Formula	Space group	Functional	Mean electron mass [electron masses]
CsCuIBr6	#1	r2SCAN+rVV10	29.00
CaAgGe2O6	#15	r2SCAN meta-GGA	21.00
Ce2ThS5	Pnma	r2SCAN meta-GGA	1.60
InAlSe3	#12	r2SCAN+rVV10	0.31
Tl2InPaF8	#119	r2SCAN meta-GGA	41.00
K2LiAlCl6	#225	r2SCAN meta-GGA	0.59
CsAg2VO4	#121	r2SCAN meta-GGA	0.90
CsTaTeO6	P312	r2SCAN meta-GGA	0.72
Bi2ScO4I	#123	r2SCAN meta-GGA	0.24
Y4OsCl4	#15	r2SCAN+rVV10	3.00
AgZrF6	#2	r2SCAN meta-GGA	27.00
rutile hafnium oxide	#136	r2SCAN meta-GGA	0.89
Ba3SmRu2O9	P63/mmc	r2SCAN meta-GGA	1.80
Na2Mg(SO3)2·2H2O	#2	r2SCAN+rVV10	1.20
NaSn(CO3)(PO4)	#11	r2SCAN meta-GGA	0.70
RbNa2GaO3	#63	r2SCAN meta-GGA	0.37